DFT results

* CsKNaSb (P-3m1), -4.5% uniaxial strain along [11-20], other dimensions held: HSE nearest-neighbor distance averaged over all atoms 3.440 Å, minimum first-shell coordination distance d_min of Cs 3.813 Å, distance from cesium to the furthest atom in its first coordination sphere 4.428 Å
* IrMoZrTi (F-43m), at the lattice parameters of TiTaMoIr: r²SCAN nearest-neighbor distance averaged over all atoms 2.731 Å, average of the 8 shortest interatomic distances from the Zr site 2.731 Å